crystal & symmetry & method & result \\
\hline
K4Li3Tl2Ga3F18 & R-3m & r²SCAN & total magnetic moment per atom 0.00 μB/atom \\
Sn2SeS & Pmc21 & HSE06 & theoretical direct band gap 1.20 eV; theoretical band gap in the presence of spin-orbit coupling 0.84 eV \\